{"formula": "NaLiTaNbO6", "sg": "C2", "xc": "DFT (PBE)", "mean bond length at the Li site for 4-fold coordination [Å]": 2.053, "mean bond length at the Na site for 4-fold coordination [Å]": 2.381}